First-principles data

Crystal; Space group; System; Theory; Remark; Result; measured
ordered InP0.75As0.25; P3m1; -; r²SCAN+SOC; -; hole conductivity effective mass (directional harmonic mean) 0.153 mₑ; -
InGa2P2As; I-4m2; +3.6% biaxial strain parallel to (001), zero out-of-plane strain; SCAN0; -; computed direct band gap 1.686 eV; -
TaTiC; Pmmn; using the ZrTiC cell parameters; SCAN+rVV10; -; density of states within about 0.2 eV of the Fermi energy 0.590 states/eV per atom; -
Hf3Ti3Mo2WCu3; Imm2; -; r²SCAN+rVV10+SOC; doubtful: it includes the strain energy of another functional's geometry; formation energy per atom -0.04 eV atom⁻¹; -
Ca3STe2; I4/mmm; -; PBEsol+D3(BJ); -; formation energy per atom -1.85 eV atom⁻¹; -
MgAgBr3; R-3; using the MgAgCl3 cell parameters; HSE06; -; computed Eg 4.04 eV; -
Ba2GaNbO6; Fm-3m; +3% isotropic strain within the (111) plane; HSE06; -; computed Eg 4.52 eV; -
titanium tritelluride; P2_1/m; -; LDA; -; density of states within about 0.4 eV of the Fermi energy 0.409 states/eV per atom; -
yttrium nitride; P6_3/mmc; -; evGW0@r²SCAN; -; computed Eg 1.71 eV; YN (Fm-3m): band gap 1.5 eV
ZrW3Se7Te; P3m1; -; HSE06+D3(BJ); -; cell volume per atom 20.5 Å³/atom; -
TaNi3; P6_3/mmc; -; r²SCAN; -; electron-phonon resistivity at 300 K 33.7 μΩ-cm; -
ordered Mg0.75Zn0.25O; Cmmm; -2% isotropic strain within the (001) plane; r²SCAN; -; "length of lattice vector a 5.839 Å; b 8.262 Å; c-axis length 3.018 Å; D_calc 4.614 g cm⁻³; mean nearest-neighbor separation 2.060 Å; d_min(O–first shell) 2.043 Å"; -
PdBaAs; P-6m2; on the lattice of LiBaAs; GGA-PBEsol; -; Debye characteristic temperature from elastic data 210.9 K; -
BaLa2Hg3; P4/mmm; using the CaLa2Hg3 cell parameters; GGA-PBEsol; -; computed Eg 0.00 eV; -
CsLuTe2; R-3m; -; PET-OMAD-S+D3(BJ) (machine-learned potential); without LO-TO splitting; ω_max(Γ) 138 cm-1; -
Mg4SO3; Amm2; -; r²SCAN+D3(BJ); -; static dielectric constant κ 6.5; -
Au3Rh; Pm-3m; -; PET-OMat-S (machine-learned potential); -; bulk elastic modulus 153 GPa; -
Sr5MgO6; C2/m; +2% isotropic strain within the (100) plane; LDA (VWN); -; computed Eg 3.18 eV; -
Ir2In2B; Immm; -; r²SCAN+SOC; -; computed Eg 0.00 eV; -
Ca4BiSe2I; I4/mmm; -; PET-OMat-S (machine-learned potential); -; cell volume per atom 30.7 Å³/atom; -
ordered Sc0.5Al0.5N; P3m1; -; evGW0@r²SCAN; -; computed Eg 4.51 eV; -
PdNiAuIn; Pmmm; -3% biaxial strain parallel to (001), zero out-of-plane strain; WC; -; density of states within about 0.2 eV of the Fermi energy 0.267 states/eV per atom; -
tungsten trifluoride; C2/m; -; LDA (VWN); -; computed direct band gap 0.493 eV; -
NaScCuAgCl6; R3; -; HSEsol+SOC; -; "hole conductivity effective mass (directional harmonic mean) 3.096 mₑ; arithmetic mean of the Voigt and Reuss shear moduli 10.97 GPa; E_VRH 29.52 GPa; stiffness matrix element C11 50.58 GPa; stiffness matrix element C12 26.27 GPa; stiffness matrix element C13 23.23 GPa"; -